Computed values

N12 run on BaSrPb (space group P4/nmm, tetragonal), lattice fixed to that of BaCaPb finished: elastic stiffness coefficient c44 = 6.88 GPa, Poisson's ratio from the Hill-averaged bulk and shear moduli = 0.325, longitudinal sound velocity vl (polycrystalline) = 2.646 km s⁻¹, vt (polycrystal) = 1.346 km s⁻¹, Debye temperature from elastic constants = 131.8 K
rev-vdW-DF2 run on TiPtS2Se2 (space group P-3m1, trigonal), lattice fixed to that of TiSnS2Se2 finished: elastic stiffness coefficient c44 = 6.26 GPa, Poisson's ratio from the Hill-averaged bulk and shear moduli = 0.177
MACE-MPA-0 (machine-learned potential) run on La2CdZnP2O2 (space group P-4m2, tetragonal) finished: elastic stiffness coefficient c44 = 29.72 GPa, Poisson's ratio from the Hill-averaged bulk and shear moduli = 0.288, longitudinal sound velocity vl (polycrystalline) = 4.510 km s⁻¹, vt (polycrystal) = 2.462 km s⁻¹, Debye temperature from elastic constants = 306.4 K
SevenNet-l3i5 (machine-learned potential) run on CoNiAg2 (space group P-6m2) finished: elastic stiffness coefficient c44 = 33.53 GPa, Poisson's ratio from the Hill-averaged bulk and shear moduli = 0.364, longitudinal sound velocity vl (polycrystalline) = 4.524 km s⁻¹, vt (polycrystal) = 2.089 km s⁻¹, Debye temperature from elastic constants = 286.2 K